With rev-vdW-DF2, we obtain for the band of the wag of CH2 bonded to Al and C (mixed with the rock of CH3 bonded to C; 2 modes per cell) at the reacting site after the step O-H* + AlEt3 → O-AlEt2* + C2H6 on hydroxylated m-HfO<sub>2</sub>(-111) with 2.3 terminal and 2.3 bridging OH groups per nm² (slab model with a cell area of 1.3 nm²) (remark: not checked against measurements; the product may have lower forms) an IR band intensity per simulation cell (electric field along the surface normal) of 2.8 km/mol.